DFT results

## In4Sb3As [P-43m]
r2SCAN+rVV10 results
mean on site force constant (In): 114 N/m
mean on site force constant (Sb): 135 N/m
mean on site force constant (As): 131 N/m